DFT results

HSE06-D3(BJ)//r²SCAN+rVV10 with a CCSD(T) cluster correction gives the etch step (*O)3Si(CH3) + HF(g) + NH3(g) → (*O)3SiF + CH4(g) + NH3(g) (HF replacing CH3, with NH3 as the proton's relay) on amorphous SiO2 with 4.1 Si-CH3 per nm² (at the Si that starts bonded to O at 1.62, O at 1.64, O at 1.67 and C at 1.85 Å, whose 1.85 Å bond breaks, 1.45 nm² cell) (remark: not checked against measurements; one patch of a glass that a learned potential made; one site of one small amorphous model) a total adsorption energy of the two co-adsorbed reactants (negative for exothermic adsorption) of -0.95 eV.